Simulation summary

At the transition-state theory on r2SCAN+rVV10 level, the reaction O-Mn(EtCp)* + H2O → O-Mn(OH)* + EtCpH (co-reactant's ligand exchange; following O-H* + Mn(EtCp)2 → O-Mn(EtCp)* + EtCpH; the grafted Mn is bonded to one O and one OH of the surface) on α-cristobalite SiO<sub>2</sub>(101) with 4.9 single Si-OH groups per nm² (1.63 nm² cell) (remark: this method missed its lab check on barriers; the products lie above the transition state) shows a log10 of the rate in s⁻¹ per unoccupied site for gas-phase reactant at 1 Torr crossing the barrier at 100 °C of 4.4, a log10 of the rate in s⁻¹ per unoccupied site for gas-phase reactant at 1 Torr crossing the barrier at 200 °C of 3.8, a log10 of the rate in s⁻¹ per unoccupied site for gas-phase reactant at 1 Torr crossing the barrier at 300 °C of 3.5, a log10 of the rate in s⁻¹ per unoccupied site for gas-phase reactant at 1 Torr crossing the barrier at 400 °C of 3.2, a log10 of the rate coefficient in s⁻¹ for crossing the barrier out of the adsorbed state at 100 °C of 5.1 and a log10 of the rate coefficient in s⁻¹ for crossing the barrier out of the adsorbed state at 200 °C of 6.6.

According to transition-state theory on RPBE//r2SCAN+rVV10, the etch step F(g) → F (on the site's own C), with the surface's C-C parted (the first reaction of F• near the C-C back bond of (*C)2(*CF)CF) on diamond(100)-(2×1), with one F on each dimer atom (1.01 nm² cell) (remark: r2SCAN+rVV10 missed its lab check on barriers; another bond may react more easily; semilocal DFT tends to lower or remove radicals' barriers) has a base-10 logarithm of the forward rate per unoccupied site in s⁻¹, from the gas at 1 Torr, 25 °C of -45.8, a base-10 logarithm of the forward rate per unoccupied site in s⁻¹, from the gas at 1 Torr, 250 °C of -24.5 and a base-10 logarithm of the forward rate per unoccupied site in s⁻¹, from the gas at 1 Torr, 600 °C of -13.2.

At the transition-state theory on RPBE//r2SCAN+rVV10 level, the reaction H2O → OH* + H* (dissociative adsorption) on bare InP(110) (1.47 nm² cell) (remark: r2SCAN+rVV10 missed its lab check on barriers) shows a log10 of the rate in s⁻¹ per unoccupied site for gas-phase reactant at 1 Torr crossing the barrier at 100 °C of -9.6, a log10 of the rate in s⁻¹ per unoccupied site for gas-phase reactant at 1 Torr crossing the barrier at 200 °C of -7.1, a log10 of the rate in s⁻¹ per unoccupied site for gas-phase reactant at 1 Torr crossing the barrier at 300 °C of -5.5, a log10 of the rate in s⁻¹ per unoccupied site for gas-phase reactant at 1 Torr crossing the barrier at 400 °C of -4.3, a log10 of the rate coefficient in s⁻¹ for crossing the barrier out of the adsorbed state at 100 °C of -4.8 and a log10 of the rate coefficient in s⁻¹ for crossing the barrier out of the adsorbed state at 200 °C of -1.2.

According to transition-state theory on r2SCAN+rVV10, the etch step CHF3(g) → CHF2 (on 2 Zr) + F (on 1 Zr) (CHF3 breaking its C-F bond) on clean ZrN(100) (1.36 nm² cell) (remark: not checked against measurements; its electronic state is in doubt) has a base-10 logarithm of the forward rate per unoccupied site in s⁻¹, from the gas at 1 Torr, 25 °C of -0.3, a base-10 logarithm of the forward rate per unoccupied site in s⁻¹, from the gas at 1 Torr, 250 °C of 1.0, a base-10 logarithm of the forward rate per unoccupied site in s⁻¹, from the gas at 1 Torr, 600 °C of 1.9, a log10 of the unimolecular rate constant in s⁻¹ at 25 °C, adsorbed state to transition state of 3.1, a log10 of the unimolecular rate constant in s⁻¹ at 250 °C, adsorbed state to transition state of 7.4 and a log10 of the unimolecular rate constant in s⁻¹ at 600 °C, adsorbed state to transition state of 9.9.

At the transition-state theory on HSE06-D3(BJ)//r2SCAN+rVV10 level, the etch step COF2(g) → COF (on 1 Al and 1 O) + F (on 1 Al), with the surface's Al-Al, Al-O and Al-O parted (COF2 breaking its C-F bond) on bare (0001)-oriented α-Al<sub>2</sub>O<sub>3</sub> surface (1.37 nm² cell) (remark: not checked against measurements; a higher saddle may lie on the way; a lower path may exist) shows a log10 of the forward rate per vacant site (s⁻¹) from the gas at a reactant partial pressure of 1 Torr and 250 °C of 3.0, a log10 of the forward rate per vacant site (s⁻¹) from the gas at a reactant partial pressure of 1 Torr and 600 °C of 2.4, a common logarithm of the rate coefficient in s⁻¹ for crossing the barrier from the adsorbed state at 25 °C of 2.3, a common logarithm of the rate coefficient in s⁻¹ for crossing the barrier from the adsorbed state at 250 °C of 6.5 and a common logarithm of the rate coefficient in s⁻¹ for crossing the barrier from the adsorbed state at 600 °C of 8.9.

At the transition-state theory on HSE06-D3(BJ)//r2SCAN+rVV10 level, the etch step (*N)SiCl3 + HF(g) → *NH + SiCl3F(g) (HF breaking the last Si-N back bond; once the site has reacted with 2 HCl) on Cl/NH-terminated β-Si<sub>3</sub>N<sub>4</sub>(0001) (6.0 Cl/nm², 6.0 NH/nm²) (1.50 nm² cell) (remark: r2SCAN+rVV10 missed its lab check on barriers; a higher saddle may lie on the way; includes the strain of a crowded layer) shows a log10 of the forward rate per vacant site (s⁻¹) from the gas at a reactant partial pressure of 1 Torr and 25 °C of -9.1, a log10 of the forward rate per vacant site (s⁻¹) from the gas at a reactant partial pressure of 1 Torr and 250 °C of -4.2, a log10 of the forward rate per vacant site (s⁻¹) from the gas at a reactant partial pressure of 1 Torr and 600 °C of -1.6, a common logarithm of the rate coefficient in s⁻¹ for crossing the barrier from the adsorbed state at 25 °C of -2.1 and a common logarithm of the rate coefficient in s⁻¹ for crossing the barrier from the adsorbed state at 250 °C of 3.9.

According to transition-state theory on HSE06-D3(BJ)//r2SCAN+rVV10, the etch step (*Ge)2(*GeH)Ge• + CHF3(g) → (*Ge)2(*GeH)GeF + CHF2(g) (the dangling bond taking F from CHF3) on H-Ge(100) surface (2×1, 1 H on each dimer atom) (1.28 nm² cell) (remark: this method missed its lab check on barriers; semilocal DFT tends to lower or remove radicals' barriers) has a log10 of the forward rate per vacant site (s⁻¹) from the gas at a reactant partial pressure of 1 Torr and 25 °C of -22.0, a log10 of the forward rate per vacant site (s⁻¹) from the gas at a reactant partial pressure of 1 Torr and 250 °C of -11.0, a log10 of the forward rate per vacant site (s⁻¹) from the gas at a reactant partial pressure of 1 Torr and 600 °C of -5.0, a common logarithm of the rate coefficient in s⁻¹ for crossing the barrier from the adsorbed state at 25 °C of -14.1 and a common logarithm of the rate coefficient in s⁻¹ for crossing the barrier from the adsorbed state at 250 °C of -2.4.

At the transition-state theory on r2SCAN+rVV10 level, the reaction H2(g) + C2H5* → H* + C2H6(g) (exchange with a surface group; the molecule's H atom bonds to the surface group's C atom, and the rest of the molecule stays on the surface) at a surface In atom on otherwise clean InN(10-10) surface (a neighbouring N bears H, 1.61 nm² cell) (remark: not checked against measurements) shows a log10 of the rate in s⁻¹ per unoccupied site for gas-phase reactant at 1 Torr crossing the barrier at 400 °C of -3.3, a log10 of the rate in s⁻¹ per unoccupied site for gas-phase reactant at 1 Torr crossing the barrier at 550 °C of -2.0 and a log10 of the rate in s⁻¹ per unoccupied site for gas-phase reactant at 1 Torr crossing the barrier at 700 °C of -1.1.

According to transition-state theory on HSE06-D3(BJ)//r2SCAN+rVV10, the reaction H2O(g) → OH* + H* (dissociative adsorption; OH goes to the In atom and H to the As atom) at a threefold atom at the trench's edge and the dimer atom that it bears (bare In and bare As) on clean β2(2×4) reconstruction of InAs(001) (2.96 nm² cell) (remark: r2SCAN+rVV10 missed its lab check on barriers) has a log10 of the rate in s⁻¹ per unoccupied site for gas-phase reactant at 1 Torr crossing the barrier at 400 °C of -1.9, a log10 of the rate in s⁻¹ per unoccupied site for gas-phase reactant at 1 Torr crossing the barrier at 550 °C of -1.0, a log10 of the rate in s⁻¹ per unoccupied site for gas-phase reactant at 1 Torr crossing the barrier at 700 °C of -0.3, a log10 of the rate coefficient in s⁻¹ for crossing the barrier out of the adsorbed state at 400 °C of 2.9, a log10 of the rate coefficient in s⁻¹ for crossing the barrier out of the adsorbed state at 550 °C of 4.7 and a log10 of the rate coefficient in s⁻¹ for crossing the barrier out of the adsorbed state at 700 °C of 6.0.

At the transition-state theory on HSE06-D3(BJ)//r2SCAN+rVV10 level, the reaction NH3(g) → NH2* + H* (dissociative adsorption) at neighbouring atoms of two dimers in one row (bare Si and bare Si) on adsorbate-free Si(001)-(2×1) (2.36 nm² cell) (remark: r2SCAN+rVV10 missed its lab check on barriers; a state with two lone dangling bonds may have a lower, spin-polarized form) shows a log10 of the rate in s⁻¹ per unoccupied site for gas-phase reactant at 1 Torr crossing the barrier at 1000 °C of 4.5, a log10 of the rate coefficient in s⁻¹ for crossing the barrier out of the adsorbed state at 400 °C of 5.9, a log10 of the rate coefficient in s⁻¹ for crossing the barrier out of the adsorbed state at 600 °C of 7.4, a log10 of the rate coefficient in s⁻¹ for crossing the barrier out of the adsorbed state at 800 °C of 8.4 and a log10 of the rate coefficient in s⁻¹ for crossing the barrier out of the adsorbed state at 1000 °C of 9.0.

At the transition-state theory on ωB97M-V//r2SCAN+rVV10 with a CCSD(T) cluster correction level, the reaction SiHCl3(g) + H* → SiHCl2* + HCl(g) (exchange with a surface group; the molecule's Si atom gives one of its own H atoms to the leaving group, and takes the surface's) at a surface Sn atom next to Ge on Ge(001)-(2×1):H (2.56 nm² cell) (remark: not checked against measurements) shows a log10 of the rate in s⁻¹ per unoccupied site for gas-phase reactant at 1 Torr crossing the barrier at 300 °C of -12.0, a log10 of the rate in s⁻¹ per unoccupied site for gas-phase reactant at 1 Torr crossing the barrier at 400 °C of -9.8, a log10 of the rate in s⁻¹ per unoccupied site for gas-phase reactant at 1 Torr crossing the barrier at 500 °C of -8.2, a log10 k (s⁻¹) for barrier crossing starting from an intermediate, 300 °C of -4.0, a log10 k (s⁻¹) for barrier crossing starting from an intermediate, 400 °C of -1.5 and a log10 k (s⁻¹) for barrier crossing starting from an intermediate, 500 °C of 0.4.

At the transition-state theory on rev-vdW-DF2//r2SCAN+rVV10 level, the ligand transfer F* + SnCl4 → Cl* + SnFCl3, which hands Cl to a top Hf atom (originally bonded to 6 F) on amorphous HfF<sub>4</sub> (a-HfF<sub>4</sub>) (1.39 nm² cell) (remark: r2SCAN+rVV10 missed its lab check on barriers; a higher saddle may lie on the way; a lower path may exist; one site of one small amorphous model; the products lie above the transition state) shows a base-10 logarithm of the forward rate per unoccupied site in s⁻¹, from the gas at 1 Torr, 150 °C of 1.3, a base-10 logarithm of the forward rate per unoccupied site in s⁻¹, from the gas at 1 Torr, 250 °C of 1.0, a base-10 logarithm of the forward rate per unoccupied site in s⁻¹, from the gas at 1 Torr, 350 °C of 0.8, a log10 of the unimolecular rate constant in s⁻¹ at 150 °C, adsorbed state to transition state of 8.2, a log10 of the unimolecular rate constant in s⁻¹ at 250 °C, adsorbed state to transition state of 9.0 and a log10 of the unimolecular rate constant in s⁻¹ at 350 °C, adsorbed state to transition state of 9.5.